Computed values

## ordered LaIn0.5Ga0.5O3 (P21/c, monoclinic)
HSE06 results
alloy formation enthalpy from the Pnma parent compounds LaInO3 and LaGaO3: 15.76 meV/atom